[r2SCAN meta-GGA] amorphous Hf41Si11N48 with one Hf atom replaced by Sn, averaged over sites (remark: not checked against measurements; a learned potential made the glass; other atoms move most in some hops; some hops end in hardly any well; some hops differ from the host atom's; sites were chosen for an easy hop of the host's atom): excess activation energy of vacancy-mediated hopping over Hf's own (hop barrier difference less vacancy binding) = -1.26 eV